First-principles data

Q: What does r2SCAN ΔSCF on r2SCAN+rVV10 geometries give for a surface Rh atom (bonded to 9 Rh, and to In of the adsorbate; 0.1 Å below the adsorbate-free surface's top heavy atom; one of 3 alike) beside intact adsorbed InCl3 on clean Rh(111) (surface coverage 1.01 nm⁻²) (remark: its lab check passed, but had no case like this; at best metastable, as a reacted form is lower)?
A: The Rh 3d5/2 core-level binding energy relative to E<sub>F</sub> (calibrated against one experimental peak) is 306.73 eV, the Rh 3d5/2 core-level shift with respect to the substrate line is -0.49 eV, the initial-state contribution to the Rh 3d5/2 core-level shift relative to the substrate peak is -0.60 eV and the Rh 3d5/2 final-state shift vs. the substrate line is 0.11 eV.

Q: What does HSE06 give for one incorporated water molecule, molecular or as an OH pair, in amorphous Ga-Zn-O with atomic ratio Ga:Zn = 5:1 (mean over sites at the edges of voids, E<sub>F</sub> at the conduction-band minimum, relative to water vapour) (remark: a learned potential made the glass; not checked against measurements, and a related check on crystals missed; without dispersion)?
A: The E^f(q = 0) for the 2 OH configuration is -0.29 eV and the E<sub>form</sub>, q = 0, whole-molecule configuration is -0.28 eV.

Q: What does harmonic transition-state theory on rev-vdW-DF2 give for the reaction AlH3(N(CH3)3)* → AlH2(N(CH3)3)* + H* on Al/Ni-terminated NiAl(110) precovered with 0.6 iPr-amd per nm² (1.64 nm² cell, iPr-amd: N,N'-diisopropylacetamidinate) (remark: this method missed its lab check on clean surfaces' barriers; may be too fast, as any rise to the separated fragments isn't counted)?
A: The log10(k<sub>1</sub>/s⁻¹), forward step, T = 200 °C is 12.6, the log10(k<sub>1</sub>/s⁻¹), forward step, T = 300 °C is 12.7, the log10(k<sub>1</sub>/s⁻¹), forward step, T = 400 °C is 12.8 and the decadic logarithm of the reactive sticking coefficient at 300 °C in the absence of blocking by the layer is 0.0.

Task: estimate the optB88-vdW//rev-vdW-DF2 result for the reaction Ru(acac)3* → Ru(acac)2* + acac* on Al-terminated RuAl(100) precovered with 22.3 Ru per nm² (1.61 nm² cell, acac: acetylacetonate) (remark: the same calculation in rev-vdW-DF2 missed its lab check on clean surfaces' barriers; the barrier may be too high, as the path starts above the reactants' lowest state; the search may have missed a lower arrangement of the layer; only an estimate, as no saddle converged).
Answer: intrinsic activation energy of the surface step, from the adsorbed reactant 0.42 eV and saddle-point energy with respect to the gaseous reactant -6.76 eV

Q: What does PBE0-D3(BJ)/SMD//B3LYP-D4 give for the aqueous GeH<sub>2</sub>(OH)-SeGeH<sub>3</sub> + OH⁻ reaction (Ge–Se cleavage, GeSe cluster model) (3 extra explicit H2O, [etchant] = 1 M, direct route, no adduct) (remark: this method missed its lab check)?
A: The relative Gibbs energy of the pre-reactive complex (25 °C, separated reactants as zero) is 2.1 kJ/mol, the relative free energy of the TS (Ge-O formation, Ge-Se cleavage and H transfer, separated reactants = 0, 25 °C) is 38.5 kJ/mol and the G(product complex) − G(separated reactants) at 25 °C is -17.1 kJ/mol.

Q: What does LAK on r2SCAN geometries give for an O atom (bonded to 2 In and 1 Ga; 3.13 Å from the defect) at an O vacancy (charge +2; the missing O was bonded to 1 In and 2 Ga; nearest metals Ga at 1.7 Å, In at 2.3 Å, Ga at 2.9 Å, Ga at 3.0 Å and In at 3.5 Å) in amorphous In-Ga-Zn oxide (In:Ga:Zn = 3:2:1) (remark: such values missed their lab check; a learned potential made the glass)?
A: The ¹⁷O C_Q is 4.35 MHz.

Task: estimate the r2SCAN+rVV10 result for C2H6 adsorbed on bare Pd(111) (coverage 0.95 per nm², intact).
Answer: energy cost of deforming the surface to its adsorbed geometry 0.00 eV, adsorbate strain energy (distortion/interaction analysis) 0.01 eV, E<sub>int</sub> between the deformed adsorbate and surface -0.44 eV and E<sub>c</sub>^nl contribution to E<sub>ads</sub> -0.24 eV

Q: What does r2SCAN+rVV10 give for the reaction Al(CH3)2* + H* → AlCH3* + CH4(g) (elimination from an adsorbed fragment; the group's CH3 leaves with the other site's H) at two bonded surface atoms (Ga-H and N-Al(CH3)2) on otherwise clean GaN(10-10) surface (slab model with a 1.32 nm² lateral cell) (remark: not checked against measurements; the initial surface has a lower form; the surface rearranged as it relaxed)?
A: The net reaction energy to the desorbed, separated products is 1.02 eV and the pre-desorption reaction energy (to adsorbed products) is 0.74 eV.

Q: What does HSE06 give for an O vacancy with one H inside, in amorphous InSnO (cation ratio In:Sn = 5:1) (site-averaged, Fermi level at the conduction band minimum (n-type limit), ½O<sub>2</sub> and ½H<sub>2</sub> references) (remark: a learned potential made the glass; not checked against measurements; some of its traps are shallow in r2SCAN, and may ionise in a larger cell; at some sites another trap is over 1 eV lower)?
A: The defect formation energy, q = -1 is 5.07 eV.

Q: What does r2SCAN+rVV10 with HSE06 band edges give for the point defect Co<sub>Bi</sub> in rhombohedral dibismuth triselenide (space group R-3m) (remark: spin-orbit coupling matters here, and is left out; less sure for a partly filled d or f shell; this method missed its lab check)?
A: The ε(-/0) − E<sub>v</sub> is 0.06 eV and the E<sub>c</sub> − ε(-/0) is 0.75 eV.

Task: estimate the LC-ωPBE-D3(BJ)/SMD//B3LYP-D4 result for the aqueous cleavage of the Si-O bond of Si(OH)2-O in the ring Si(OH)2O(SiH2O) (a cluster model of strained SiO2) by OH⁻ with N(CH3)4⁺ (3 extra explicit H2O, [preassociated etchant] = 1 M, associative mechanism) (remark: this method missed its lab check).
Answer: free energy of activation ΔG<sub>act</sub> (25 °C, max. rise from reactants or any prior minimum) 31.9 kJ/mol and log10 of the Eyring rate constant per bond (s⁻¹) at 25 °C and 1 M preassociated etchant 7.2

Task: estimate the r2SCAN result for an O atom (bonded to 3 In and 1 Ga; 2.80 Å from the defect) at an O vacancy (charge 0; the missing O was bonded to 2 In and 1 Ga; nearest metals Ga at 1.7 Å, In at 1.9 Å, In at 2.4 Å, In at 3.0 Å and Ga at 3.1 Å) in amorphous In-Ga oxide (In:Ga = 2:1) (remark: such values missed their lab check; a learned potential made the glass).
Answer: ¹⁷O C_Q 3.14 MHz and asymmetry parameter of the nuclear quadrupole interaction 0.37

Q: What does r2SCAN on r2SCAN+rVV10 geometries give for the adsorbed product of the step O-H* + Ti(NMe2)4 → O-Ti(NMe2)3* + HNMe2 on AlN(10-10) with one OH adsorbed at each top-layer Al site and one H at each top-layer N site (surface coverage 1.08 nm⁻²) (remark: the surface is metastable, as it has a lower form; the product may have lower forms)?
A: The ΔE<sub>vac</sub> relative to the adsorbate-free surface is -0.62 eV.

Q: What does r2SCAN-D4/SMD//B3LYP-D4 give for the Si-O bond-breaking step in wet etching of SiO<sub>2</sub> (modeled by the SiF<sub>3</sub>-OSiH<sub>3</sub> cluster) by liquid water (microsolvated by 4 additional waters, in pure water, associative channel) (remark: this method missed its lab check; in ωB97M-V/SMD it lies below a neighboring minimum, so is no barrier from that side)?
A: The G<sub>rel</sub> of the 2nd TS (H transfer, 25 °C, reference: reactants at infinite separation) is -2.1 kJ/mol.

Task: estimate the r2SCAN-D4//ωB97X-D3(BJ) result for the product complex of the gas-phase ligand exchange Rh(acac)(cod) + SiCl4 → Rh(cod)Cl + SiCl3OC(CH3)(CHC(CH3)(O)) (singlet; acac: acetylacetonate, cod: 1,5-cyclooctadiene) (remark: not checked against measurements).
Answer: H − H(separated reactants) at 298 K -31.5 kJ/mol

Task: estimate the r2SCAN result for an Si atom dissolved interstitially in amorphous Ta<sub>40</sub>W<sub>35</sub>Si<sub>25</sub> (starting positions at the largest voids, after relaxation, mean over sites) (remark: not checked against measurements; a learned potential made the glass; the glass settled further at some sites).
Answer: solution energy referenced to bulk Si 0.07 eV

Q: What does r2SCAN ΔSCF on r2SCAN+rVV10 geometries give for a W atom (bonded to 6 Cl, and to O of the surface) of intact adsorbed WCl6 on OH-terminated m-HfO<sub>2</sub>(-111) (terminal OH: 2.3 nm⁻², bridging OH: 2.3 nm⁻²) (surface coverage 0.76 nm⁻²) (remark: not checked against measurements; at best metastable, as a reacted form is lower; a bond of the surface opens; less sure for a transition metal in a compound)?
A: The W 4f7/2 BE shift, initial-state part (reference: W bonded to 6 Cl in gas-phase WCl<sub>6</sub>) is -0.71 eV.

Q: What does HISS give for an O vacancy near the interface of GeO2 on Ge(001) (2.7 Å into the amorphous GeO2 from interface 1, at a site bonded to 2 Ge, Fermi level at the VBM of Ge, against O2 molecules) (remark: one site in one model; includes a wider rearrangement of the stack; the carrier is trapped on other atoms nearby; its rebonding leaves an atom further out short of a bond; a charge may be bound only by the small cell; not checked against measurements)?
A: The formation energy (q = -1) is 5.04 eV.

Task: estimate the scalar-relativistic r2SCAN result for an isolated pair of neutral Lu atoms (lowest electronic state found, classical scattering by the repulsive part of the potential, Lu striking Lu at rest, by laboratory energy) (remark: not checked against measurements).
Answer: −(1/N)(dE/dx)_n at E = 200 eV 503 eV Å², −(1/N)(dE/dx)_n at E = 600 eV 1010 eV Å², −(1/N)(dE/dx)_n at E = 2000 eV 2050 eV Å² and −(1/N)(dE/dx)_n at E = 6000 eV 3660 eV Å²

Q: What does rev-vdW-DF2 give for an ordered monolayer of the alkyne C12H5F17 (R-C≡CH → RCC* + ½ H2, R = 1H,1H,2H,2H-perfluorodecyl) on clean Co(0001) (1-molecule cell, 2.72 molecules/nm²) (remark: not checked against measurements; uncertain by about 0.2 μB)?
A: The change in spin moment of the ferromagnetic slab upon adsorption is -1.8 μB per molecule.

Task: estimate the r2SCAN molecular dynamics result for one impact of a neutral 4 eV Xe atom on clean Pt(111) (θ<sub>i</sub> = 45° from the normal, impact parameters b<sub>1</sub> = 1.61 Å and b<sub>2</sub> = 0.84 Å (both top-layer Pt), T<sub>s</sub> = 0 K) (remark: not checked against measurements; one trajectory, not a mean).
Answer: number of target bonds broken and not re-formed 0.00

Task: estimate the transition-state theory on r2SCAN+rVV10 result for an adsorbed Ga monomer on ML 1T-SnS<sub>2</sub> (remark: this method missed its lab check on barriers; may depend on the cell and k-mesh).
Answer: rate constant k<sub>hop</sub>(25 °C) per path, easiest direction 6.7e+09 s⁻¹, rate constant k<sub>hop</sub>(100 °C) per path, easiest direction 2e+10 s⁻¹ and rate constant k<sub>hop</sub>(250 °C) per path, easiest direction 7.1e+10 s⁻¹

Task: estimate the HSE06 on r2SCAN geometries result for an O atom (bonded to 3 Ga; 3.94 Å from the defect) at an O vacancy (charge +2; the missing O was bonded to 3 Ga; nearest metals Ga at 2.0 Å, Ga at 2.1 Å, Ga at 2.2 Å, In at 3.2 Å and Ga at 3.7 Å) in amorphous In-Ga-O with In:Ga = 1:2 (remark: such values missed their lab check; a learned potential made the glass; includes a lasting rearrangement of the glass).
Answer: ¹⁷O C_Q 5.32 MHz

Q: What does HSE06-D3(BJ)//r2SCAN+rVV10 give for the etch step (*N)2(*NH)SiF + HF(g) + NH3(g) → (*N)(*NH)SiF2 + *NH + NH3(g) (HF breaking the Si-N back bond (to *N), with NH3 as the proton's relay) on amorphous Si3N4 with 4.3 F and 4.3 NH per nm² (at the Si that starts bonded to F at 1.59, N at 1.69, N at 1.80 and N at 1.84 Å, whose 1.84 Å bond breaks, 1.16 nm² cell) (remark: one patch of a glass that a learned potential made; one site of one small amorphous model; the surface is metastable, as it has a lower form)?
A: The calculated initial thin-slab band gap including surface states is 4.97 eV, the E<sub>HOMO</sub> − E<sub>vac</sub> of the slab before reaction is -6.93 eV and the slab LUMO energy vs. vacuum before the reaction step is -1.96 eV.